Calculations on a (011)-oriented Tl<sub>4</sub>SrPbTi<sub>2</sub>S<sub>8</sub> surface [No. 3] with r²SCAN+rVV10 yield a surface energy γ of 0.39 J m-2.